Computed values

At the hybrid DFT (HSE06) level, trigonal ordered Ti$_{2}$In$_{0.5}$Al$_{0.5}$N (No. 164) shows a calculated energy gap of 0.00 eV.
At the DFT (r2SCAN) level, tetragonal CsAu$_{2}$In$_{2}$ (No. 139) shows a calculated energy gap of 0.00 eV.
According to DFT (r2SCAN), orthorhombic YInN$_{2}$ (No. 51) has a calculated energy gap of 0.83 eV.
At the an optimally tuned hybrid with spin-orbit coupling level, tetragonal ordered AlSb$_{0.5}$P$_{0.5}$ (No. 122) shows a calculated energy gap of 1.91 eV.